First-principles data

WTiSn2Te8 (C2/m)
functional: WC
remark: doubtful: it includes the strain energy of another functional's geometry
formation energy: -0.15 eV/atom